Substitutional Pb on the Al site (Pb_{Al}) (next to 3 N) in trigonal Ga3Al3N4As2 (P3m1, no. 156) (1 in 9) was studied in DFT (PBEsol), where its D(E) averaged from about 0.4 eV below to about 0.4 eV above E_F equals 0.097 states/eV per atom.
Within HSE06 hybrid DFT, monoclinic Li4Ba3Bi4 (C2/m, no. 12) is found to have a D(E) averaged from about 0.4 eV below to about 0.4 eV above E_F of 0.110 states/eV per atom.
Si substituting for Ge (site 1 of 3) in Ba2MgAu3Ge4 (P-4m2) (1 in 16) was studied in r2SCAN+D3(BJ)-ATM+SOC, where its D(E) averaged from about 0.4 eV below to about 0.4 eV above E_F equals 0.354 states/eV per atom.
Within DFT (PBEsol), neutral antisite La on the Fe sublattice (La_{Fe}) (7-fold site) in hexagonal LaFe3Ge2 (P6_3/mmc, no. 194) (36-atom cell) is found to have a D(E) averaged from about 0.4 eV below to about 0.4 eV above E_F of 0.789 states/eV per atom, a DOS spin polarization near E_F of -11.00 % and a highest spin magnetic moment among all atomic sites of 2.473 μ_B.
BaIrPdIn2 (Cmme) was studied in r2SCAN+SOC, where its D(E) averaged from about 0.4 eV below to about 0.4 eV above E_F equals 0.545 states/eV per atom.
Within DFT (PBEsol), hexagonal Co3N is found to have a D(E) averaged from about 0.4 eV below to about 0.4 eV above E_F of 1.258 states/eV per atom, a DOS spin polarization near E_F of -42.28 % and a highest spin magnetic moment among all atomic sites of 0.828 μ_B.
Within r2SCAN+rVV10, tetragonal Cu3SbSe4 (I-42m, no. 121) is found to have a D(E) averaged from about 0.4 eV below to about 0.4 eV above E_F of 0.331 states/eV per atom.
Within DFT (PBEsol), orthorhombic Cd4S3Se (Pmmm, no. 47) is found to have a D(E) averaged from about 0.4 eV below to about 0.4 eV above E_F of 0.241 states/eV per atom.
Within DFT (PBEsol), neutral antisite Ga on the N sublattice (Ga_{N}) in cubic Sc3GaN (Pm-3m, no. 221) (35-atom cell) is found to have a D(E) averaged from about 0.4 eV below to about 0.4 eV above E_F of 0.410 states/eV per atom.
Neutral antisite Ni on the Co sublattice (Ni_{Co}) (next to 7 Co and 5 Ni) in hexagonal Co4Ni3 (P6_3/m, no. 176) (28-atom cell) was studied in DFT (PBEsol), where its D(E) averaged from about 0.4 eV below to about 0.4 eV above E_F equals 1.059 states/eV per atom, its DOS spin polarization near E_F equals -64.25 %, its net spin magnetisation per cell equals 33.02 μ_B and its highest spin magnetic moment among all atomic sites equals 1.692 μ_B.
Within rMS-RPBEl, the neutral Sr vacancy (V_{Sr}) in cubic BaSrMg4 (F-43m, no. 216) (24-atom cell) is found to have a D(E) averaged from about 0.4 eV below to about 0.4 eV above E_F of 0.837 states/eV per atom.
Within HSE06 hybrid DFT, a neutral Mo vacancy (next to 4 Ta and 4 W) in Ta3W2Mo4 (P-3m1) (36-atom cell) is found to have a D(E) averaged from about 0.4 eV below to about 0.4 eV above E_F of 0.457 states/eV per atom.
Substitutional Sn on the In site (Sn_{In}) in cubic ZrNi4In (F-43m, no. 216) (12.5% Sn) was studied in DFT (PBEsol), where its D(E) averaged from about 0.4 eV below to about 0.4 eV above E_F equals 0.842 states/eV per atom.
Within r2SCAN+SOC, In substituting for Sn in YScPd4Sn2 (R-3m) (1 in 8) is found to have a D(E) averaged from about 0.4 eV below to about 0.4 eV above E_F of 0.468 states/eV per atom.
Within r2SCAN+SOC, substitutional Sn on the Mo site (Sn_{Mo}) (next to 3 C and 3 N) in trigonal Mo3RuC2N2 (P-3m1, no. 164) (1 in 12) is found to have a D(E) averaged from about 0.4 eV below to about 0.4 eV above E_F of 0.559 states/eV per atom.
Within r2SCAN meta-GGA, a neutral C interstitial in NbRh7 (Fm-3m) (32-atom cell) is found to have a D(E) averaged from about 0.4 eV below to about 0.4 eV above E_F of 1.000 states/eV per atom.